Calculated properties

*Rh(CH2CHCH2)3 → *Rh(CH2CHCH2)2(CH2CHCH) + *H on Rh(111) predosed with oxygen to 10.2 atoms nm⁻², 1.57 nm² cell by harmonic transition-state theory on optB88-vdW//rev-vdW-DF2 (remark: the same calculation in rev-vdW-DF2 missed its lab check on clean surfaces' barriers; any barrier to entering the layer is left out; may be too fast, as any rise to the separated fragments isn't counted) -> log10 γ (reaction probability per gas-phase collision with the surface, no blocking by the layer, 300 °C) 0.0
reaction MoH2Cp2* → MoHCp2* + H* on Mo(321) precovered with 10.8 NH per nm², 1.67 nm² cell by harmonic transition-state theory on optB88-vdW//rev-vdW-DF2 (remark: the same calculation in rev-vdW-DF2 missed its lab check on clean surfaces' barriers; no saddle, as the path falls straight to the products; may be too fast, as any rise to the separated fragments isn't counted) -> log10 γ (reaction probability per gas-phase collision with the surface, no blocking by the layer, 300 °C) -4.5
Zn(C2H5)2* → Zn(C2H5)* + C2H5* on Ru(0001) precovered with 9.8 O atoms/nm², 1.02 nm² cell by harmonic transition-state theory on r²SCAN+rVV10//rev-vdW-DF2 (remark: the same calculation in rev-vdW-DF2 missed its lab check on clean surfaces' barriers; any barrier to entering the layer is left out; may be too fast, as any rise to the separated fragments isn't counted) -> log10 γ (reaction probability per gas-phase collision with the surface, no blocking by the layer, 300 °C) 0.0
reaction Ir(EtCp)(chd)* → Ir(chd)* + (EtCp)* on Ir(211) precovered with 7.7 NH per nm², 1.82 nm² cell, chd: 1,3-cyclohexadiene by harmonic transition-state theory on r²SCAN+rVV10//rev-vdW-DF2 (remark: the same calculation in rev-vdW-DF2 missed its lab check on clean surfaces' barriers; may be too fast, as any rise to the separated fragments isn't counted) -> log10 γ (reaction probability per gas-phase collision with the surface, no blocking by the layer, 300 °C) 0.0